DFT results

alpha-cristobalite SiO$_{2}$ (101) (fluorine coverage: 4.9 atoms/nm²), recoil ejection of O from the surface, kick 25° from the outward normal at a random open azimuth to the O atom, which has 2 O-Si bonds to the surface and lies 1.42 Å below the highest atom, 1.63 nm² cell at 0 K by r²SCAN → mean length of its O-Si bonds to the surface (before the kick) 1.61 Å, Bader charge of the kicked O (before the kick) -1.61 e, mean Bader charge of the Si bonded to it (before the kick) 3.24 e